Calculated properties

RuH2(PF3)4/Si2H6 thermal ALD process for RuSi on Ru/Si-terminated RuSi(110) (CsCl structure), doses: 10 Pa for 2 s then 100 Pa for 10 s, with 5 s purges by a mean-field microkinetic model on r2SCAN+rVV10//rev-vdW-DF2 (worse than guessing on published processes) (remark: this model missed its lab check; growth from the precursor alone may be false; unlimited, CVD-like growth from an endless supply of gas, off the film's composition; the precursor alone deposits more if its residues can form a compound; not yet steady) -> net Ru growth per cycle (400 °C) 1.0 atoms/nm², net Si growth per cycle (400 °C) 1.5 atoms/nm²
thermal atomic layer deposition of Ru on Ru(10-11) using RuCp2 and N2H4, doses: 10 Pa for 2 s then 100 Pa for 10 s, with 5 s purges by a mean-field microkinetic model on r2SCAN+rVV10//rev-vdW-DF2 (worse than guessing on published processes) (remark: this model missed its lab check; the model has no sink for the precursor's carbon, so any that stays limits growth; self-limited growth) -> net Ru growth per cycle (400 °C) 1.1 atoms/nm²